Within optB88-vdW, LuInCl2Br4 (space group C2) (constrained to the YLuCl2Br4 lattice) is found to have a calculated energy gap of 2.17 eV.
PbNiC2O6 (space group R-3m) was studied in M05-2X (remark: doubtful: the k-points may have missed a band edge, or a crossing of bands), where its calculated energy gap equals 7.57 eV.
A nanosheet of anhydrous magnesium chloride (ε_biax = +1% in plane) was studied in GW (G0W0@r2SCAN) (remark: doubtful), where its calculated energy gap equals 10.02 eV.
HP1-SiS2 (space group P21/c) (-3.6% uniaxial strain along [001], other dimensions held) was studied in HSE06+D3, where its calculated energy gap equals 4.21 eV.